Computed values

GaLiSi (#186); the RPA on formation and cohesion (on PBEsol's orbitals); formation energy by the RPA: -0.23 eV per atom; cohesive energy by the RPA: 3.05 eV per atom
LaHTe (#187); the RPA on formation and cohesion (on PBE's orbitals); formation energy by the RPA: -1.40 eV per atom
Pb2RbBr5 (#140); the RPA on formation and cohesion (on PBEsol's orbitals); formation energy by the RPA: -1.30 eV per atom; cohesive energy by the RPA: 2.73 eV per atom
PdLaSb (#186); the RPA on formation and cohesion (on PBEsol's orbitals); formation energy by the RPA: -1.21 eV per atom
Ce2Si7 (#65); the RPA on formation and cohesion (on PBEsol's orbitals); formation energy by the RPA: -0.32 eV per atom
Cu2O (Pn-3m); the RPA on formation and cohesion (on PBE's orbitals); formation energy by the RPA: -0.51 eV per atom; cohesive energy by the RPA: 3.48 eV per atom; vs measured: formation enthalpy -167 kJ/mol (Cu2O type, 298 K), cohesive energy 1094.4 kJ/mol (298.15 K, atomisation enthalpy at 298 K)
Cu3AgS5 (#160); the RPA on formation and cohesion (on PBEsol's orbitals); formation energy by the RPA: -0.12 eV per atom; cohesive energy by the RPA: 2.99 eV per atom
half-Heusler SnNiTi (#216); the RPA on formation and cohesion (on PBE's orbitals); formation energy by the RPA: -0.59 eV per atom; cohesive energy by the RPA: 4.41 eV per atom
Li8SnSi (R-3m); the RPA on formation and cohesion (on PBEsol's orbitals) (remark: from white Sn); formation energy by the RPA: -0.30 eV per atom
AlNi2Si (#194); the RPA on formation and cohesion (on PBEsol's orbitals); formation energy by the RPA: -0.51 eV per atom
Sc2PdSi2 (P4/mbm); the RPA on formation and cohesion (on PBEsol's orbitals); formation energy by the RPA: -0.92 eV per atom; cohesive energy by the RPA: 4.81 eV per atom
NbNi6Al (P4/mmm); the RPA on formation and cohesion (on PBEsol's orbitals); formation energy by the RPA: -0.35 eV per atom
LiNbN2 (Pnma); the RPA on formation and cohesion (on PBEsol's orbitals); formation energy by the RPA: -0.92 eV per atom
AlLa (#63); the RPA on formation and cohesion (on PBEsol's orbitals); formation energy by the RPA: -0.44 eV per atom
Ni3Sb (Pmmn); the RPA on formation and cohesion (on PBEsol's orbitals); formation energy by the RPA: -0.15 eV per atom; vs measured: formation enthalpy -75.3 kJ/mol (δ)
SnNb2B (#194); the RPA on formation and cohesion (on PBEsol's orbitals) (remark: from white Sn); formation energy by the RPA: -0.53 eV per atom